When a surface Mo atom (bonded to 10 Mo, and to Cl and Si of the adsorbate; 0.1 Å above the adsorbate-free surface's top heavy atom) beside intact adsorbed SiH2Cl2 on bare Mo(110) slab (at a coverage of 0.89/nm²) is calculated with RPBE ΔSCF on r2SCAN+rVV10 geometries (remark: its lab check passed, but had no case like this; at best metastable, as a reacted form is lower), the core-level Mo 3d5/2 binding energy (from the Fermi level, calibrated to one measured line) is 227.78 eV and the core-level Mo 3d5/2 binding-energy shift (relative to the substrate's own line) is -0.12 eV.